Computed values

Formula; Space group; System; Theory; Remark; Result
quartz (SiO2); P3_221; As incorporated on the Si sublattice paired with an interstitial F atom, charge -1, spin 1/2, about C1 symmetry, nucleus: O with 1 Si at 1.60 Å and 1 As at 1.86 Å, 1.86 Å from the atom with the most spin; PBEsol on HSE06 geometries; this charge is never the stable one; "isotropic ¹⁷O hyperfine constant A_iso -76.5 MHz; axial component of the ¹⁷O hyperfine tensor, (A∥ − A_iso)/2 -21.0 MHz; electric quadrupole interaction constant eQV_zz/h of O-17 -5.84 MHz; Voronoi spin population of the atom 0.133 electrons"
monoclinic HfO2; P2_1/c; La incorporated on the Hf sublattice paired with an interstitial H atom, charge -1, spin 1/2, about C1 symmetry, nucleus: O with 4 Hf at 2.09 to 2.38 Å, 2.18 Å from the atom with the most spin; HSE06; this charge is never the stable one; "isotropic ¹⁷O hyperfine constant A_iso -0.23 MHz; axial component of the ¹⁷O hyperfine tensor, (A∥ − A_iso)/2 -6.00 MHz; electric quadrupole interaction constant eQV_zz/h of O-17 0.97 MHz; η 0.80; Voronoi spin population of the atom 0.077 electrons; integrated p spin density inside the atomic PAW sphere 0.013 electrons"
ZrHfO4; Pc; interstitial N atom, polar orthorhombic phase, Hf and Zr in alternate (001) planes, charge -2, spin 1/2, about C1 symmetry, nucleus: O with 2 Zr at 2.03 to 2.61 Å and 2 Hf at 2.08 to 2.15 Å, 2.55 Å from the atom with the most spin; PBEsol on HSE06 geometries; this charge is never the stable one; "isotropic ¹⁷O hyperfine constant A_iso -10.6 MHz; axial component of the ¹⁷O hyperfine tensor, (A∥ − A_iso)/2 -4.52 MHz; Voronoi spin population of the atom 0.029 electrons"
α-Al2O3; -; Mg incorporated on the Al sublattice paired with an Al monovacancy, charge -1, spin 1/2, about C1 symmetry, nucleus: O with 3 Al at 1.82 to 1.94 Å and 1 Mg at 1.94 Å, 2.69 Å from the atom with the most spin; PBEsol on HSE06 geometries; the ground state is unsure; "isotropic ¹⁷O hyperfine constant A_iso -2.57 MHz; axial component of the ¹⁷O hyperfine tensor, (A∥ − A_iso)/2 -4.68 MHz; electric quadrupole interaction constant eQV_zz/h of O-17 1.99 MHz; Voronoi spin population of the atom 0.027 electrons"
rutile TiO2; P42/mnm; Al on Ti's site, charge 0, spin 1/2, about C1 symmetry, nucleus: O with 3 Ti at 1.95 to 1.96 Å, 2.73 Å from the atom with the most spin, mean of 2 alike; HSE06; -; "isotropic ¹⁷O hyperfine constant A_iso -3.14 MHz; axial component of the ¹⁷O hyperfine tensor, (A∥ − A_iso)/2 -3.48 MHz; electric quadrupole interaction constant eQV_zz/h of O-17 1.79 MHz; η 0.70; Voronoi spin population of the atom 0.018 electrons; net s-electron spin within the atom's projector augmented-wave sphere 0.001 electrons"
B4 ZnO; -; In incorporated on the Zn sublattice paired with a Zn monovacancy, charge +1, spin 1, about Cs symmetry, nucleus: O with 4 Zn at 1.95 to 1.98 Å, 3.01 Å from the atom with the most spin, mean of 2 alike; HSE06; -; "isotropic ¹⁷O hyperfine constant A_iso -2.22 MHz; axial component of the ¹⁷O hyperfine tensor, (A∥ − A_iso)/2 -3.08 MHz; electric quadrupole interaction constant eQV_zz/h of O-17 -0.59 MHz; η 0.66; Voronoi spin population of the atom 0.033 electrons; net s-electron spin within the atom's projector augmented-wave sphere 0.001 electrons"
ZnGaInO4; P2/m; Ga-on-Zn antisite paired with N incorporated on the O sublattice, Ga and Zn ordered in rows, charge +1, spin 1/2, on the O site with 2 Ga and 2 Zn at a mean 2.03 Å, about Cs symmetry, nucleus: O with 1 Ga at 1.91 Å and 3 In at 2.20 to 2.21 Å, 2.8 Å from the atom with the most spin; PBEsol on HSE06 geometries; -; "isotropic ¹⁷O hyperfine constant A_iso -3.86 MHz; axial component of the ¹⁷O hyperfine tensor, (A∥ − A_iso)/2 -6.29 MHz; electric quadrupole interaction constant eQV_zz/h of O-17 -1.36 MHz; Voronoi spin population of the atom 0.036 electrons"
beta-Ga2O3; C2/m; interstitial N, charge 0, spin 1/2, about C1 symmetry, nucleus: O with 3 Ga at 1.83 to 1.95 Å, 2.74 Å from the atom with the most spin; PBEsol on HSE06 geometries; -; "isotropic ¹⁷O hyperfine constant A_iso -8.46 MHz; axial component of the ¹⁷O hyperfine tensor, (A∥ − A_iso)/2 -2.53 MHz; electric quadrupole interaction constant eQV_zz/h of O-17 6.55 MHz; Voronoi spin population of the atom 0.015 electrons"